Calculated properties

## rh-In₂O₃, biaxially strained by +1% in the (0001) plane
PBE results
ΔE vs. the undeformed cell: 2.215 meV atom⁻¹
mean biaxial stress (tension positive): 2.846 GPa

## BaPt5 [P6/mmm], +1% biaxial strain in the (11-20) plane
PET-MAD-S 1.6 (machine-learned potential) results
ΔE vs. the undeformed cell: 3.171 meV atom⁻¹
mean biaxial stress (tension positive): 2.628 GPa

## Ta₂O₅ [#65], uniaxial strain ∥ [100]: +3%
PET-OMat-S (machine-learned potential) results
ΔE vs. the undeformed cell: 9.508 meV atom⁻¹
uniaxial stress σ (positive in tension): 7.243 GPa

## tetragonal LaOCl [P4/nmm], -3% biaxial strain in the (001) plane
PBE results
ΔE vs. the undeformed cell: 13.72 meV atom⁻¹
mean biaxial stress (tension positive): -3.677 GPa